First-principles data

Q: What does PBEsol+D3 give for ordered BaN₃Br₀.₅Cl₀.₅ (space group Pm)?
A: The electron effective mass is 0.98 m_e.

Q: What does mBEEF give for a neutral Li interstitial in Al4As3Sb (space group P3m1) (64-atom cell, from the pure elements) (remark: doubtful: it includes the strain energy of another functional's geometry)?
A: The defect formation enthalpy ΔH_f is 0.76 eV.

Task: estimate the r2SCAN result for an intermetallic NbPd(100) slab (space group C2/m) (9.1 Å thick film).
Answer: workfunction 4.35 eV

Task: estimate the PBEsol result for neutral antisite Mg on the Ni sublattice in intermetallic MgY₂Ni (space group P4/mmm) (32-atom cell, chemical potentials of the pure elements).
Answer: defect formation enthalpy ΔH_f 0.91 eV

Task: estimate the r²SCAN+rVV10 result for an intermetallic Ir₂NiCu₂Al₅(010) slab (space group Amm2) (6.3 Å thick film).
Answer: workfunction 4.85 eV

Task: estimate the PBEsol result for Y incorporated on the U sublattice in uranium ruthenium silicide (URuSi) (space group Pnma) (substituted fraction x = 1/8) (remark: doubtful: the cells may be in different spin or electronic states, so their differences needn't come from the stated change).
Answer: a 7.316 angstrom, lattice parameter b 4.080 angstrom, lattice constant c 6.648 angstrom, ⟨d⟩ from the doped site to its 13 NNs 3.035 angstrom and volumetric strain based on volume per atom 2.041 %

Task: estimate the r²SCAN+D3(BJ) result for As substituting for Se (site 1 of 2) in MgCd7Se3Te5 (space group Cm) (1 in 6).
Answer: substitutional energy 2.14 eV

Task: estimate the AM05 result for an intermetallic TaNb₂Mn₃(110) slab (space group P4/mmm) (6.4 Å thick film).
Answer: DOS within ~0.2 eV of E_F 1.004 states/eV per atom, near-E_F spin polarization -46.66 % and maximum spin magnetic moment on a single atom 1.998 μ_B

Q: What does PBEsol give for neutral antisite Ti on the Cu sublattice (4-fold site) in titanium copper sulfide (Ti₃Cu₃S₈) (space group R3̄m) (cell size N_atoms = 28)?
A: The DOS within ~0.4 eV of E_F is 0.458 states/eV per atom.

Q: What does r²SCAN+SOC give for intermetallic CaScTiPt₂ (space group I4̄m2)?
A: The DOS within ~0.4 eV of E_F is 0.707 states/eV per atom.

Task: estimate the r2SCAN result for ZnHg4Se2Te3 (space group Cm).
Answer: calculated density 7.431 g/cm3, nearest-neighbor distance averaged over all atoms 2.671 angstrom, a 23.30 angstrom, lattice parameter b 4.455 angstrom, lattice constant c 6.292 angstrom and angle between the a and c axes of the conventional cell 105.5 deg

Q: What does LAK give for ordered Li₂RhAl₀.₅Ga₀.₅ (space group P4̄m2) (remark: doubtful)?
A: The imaginary refractive index (589 nm) is 3.687 and the refractive index at a wavelength of 193 nm is 1.131.

Q: What does MS-B86bl give for Ti2ZnSb3 (space group P-4m2)?
A: The DOS within ~0.4 eV of E_F is 0.643 states/eV per atom.

Task: estimate the HSE06 result for a 2D sheet of CdSn₂O₂Br₂.
Answer: ionization energy 6.44 eV

Task: estimate the rVV10 result for a 2D sheet of niobium tungsten sulfide (Nb₂WS₆) (space group C2/m) (1-layer).
Answer: formation enthalpy -0.89 eV atom⁻¹

Q: What does PBEsol give for strontium lead telluride (Sr₃PbTe₄) (space group P4/mmm)?
A: The bulk modulus B_0 is 38 GPa.